First-principles data

Calculations on RbSc2F7 [Cmmm] with PBEsol (remark: doubtful) yield a hole mass (harmonic mean over directions) of 4.482 m_e.
With r2SCAN-L, we obtain for MgAl2GeN4 [I-42m] (remark: doubtful) a hole mass (harmonic mean over directions) of 0.760 m_e.
With r2SCAN+D3(BJ), we obtain for Zn2SnGeS6 [R3] a hole mass (harmonic mean over directions) of 0.506 m_e and an energy of mixing from ZnGeS3 and ZnSnS3 in the R-3 structure of 6.880 meV/atom.
With HSE06+D3, we obtain for Hf3S5Se [Cm] a hole mass (harmonic mean over directions) of 0.343 m_e.
Calculations on ScIn3S6 [P21/m] with r2SCAN+D3(BJ)-ATM yield a hole mass (harmonic mean over directions) of 1.147 m_e.
Calculations on CuAlSeTe [Cc] with PBEsol yield a hole mass (harmonic mean over directions) of 0.259 m_e, a shear modulus (Hill average) of 27.47 GPa, a Young's modulus (Hill average) of 72.21 GPa, a Poisson's ratio (Hill average) of 0.314 and a longitudinal speed of sound in a polycrystal of 4.435 km/s.
Calculations on K3NbO2S2 [Fmm2] with PBEsol yield a hole mass (harmonic mean over directions) of 1.863 m_e, a shear modulus (Hill average) of 8.81 GPa, a Young's modulus (Hill average) of 22.37 GPa, a Poisson's ratio (Hill average) of 0.270 and a longitudinal speed of sound in a polycrystal of 3.413 km/s.
Calculations on SrRhO6At [P312] with SCAN+rVV10 (remark: doubtful) yield a hole mass (harmonic mean over directions) of 1.595 m_e.
With r2SCAN, we obtain for La4Se3S5 [P1] (remark: doubtful) a hole mass (harmonic mean over directions) of 0.351 m_e.
Calculations on Mg4Ti2SiGeN8 [Pm] with AM05 yield a hole mass (harmonic mean over directions) of 1.500 m_e.
Calculations on Zn6S2TeSe3 [P1] with vdW-DF-cx yield a hole mass (harmonic mean over directions) of 0.297 m_e.
With r2SCAN+rVV10, we obtain for Cu4MoWSe8 [I-4m2] (remark: doubtful) a hole mass (harmonic mean over directions) of 0.707 m_e.